Simulation summary

r²SCAN+SOC predicts that wurtzite GeSi (remark: doubtful: it includes the strain energy of another functional's geometry) has a total energy with respect to the R-3m structure of 20.98 meV atom⁻¹.